| Crystal | Symmetry | Case | Functional | Remark | CBM effective mass [m0] |
|---|---|---|---|---|---|
| C2GaV | Cm, #8 | +4.5% biaxial strain in the (001) plane | r2SCAN meta-GGA | doubtful: the gap is so narrow that the bands may be inverted | 1.65 |
| BaSrTi2O6 (BST50) | Pmm2, #25 | +1.5% uniaxial strain along [100] | DFT (PBEsol) | - | 0.58 |
| C8GeSi7 | Cm, #8 | - | TPSS | doubtful | 0.34 |
| BiHf2LiO6 | P4/mmm, #123 | - | DFT (PBE) | - | 0.45 |
| BiCdClO2 | P2_1/m, #11 | -0.5% uniaxial strain along [001] | PBE+D3 | - | 0.66 |
| Ba3I8Sn | P3m1, #156 | - | r2SCAN meta-GGA | - | 0.52 |
| InGa2Al2P5 | Imm2 | - | DFT (PBE) | - | 0.36 |
| WS2 | P63/mmc | +1.5% uniaxial strain along [1-100] | DFT (PBE) | doubtful | 0.54 |
| Cd2I3Cl | R-3m | -0.8% biaxial strain in the (0001) plane | r²SCAN+D3(BJ) | - | 0.44 |
| CaCl2-type CaBr2 | Pnnm | +1% uniaxial strain along [010], other dimensions held | DFT (PBEsol) | - | 0.78 |
| GaNO4 | I-4 | - | mBJ | - | 0.70 |
| Sc2Cd3SnO8 | Cm | +3% uniaxial strain along [001] | DFT (PBEsol) | - | 0.30 |